First-principles data

* ScHf5C6 [No. 12], (010) facet, 9.8 Å film: GGA-PBEsol γ_surf 3.80 J m⁻²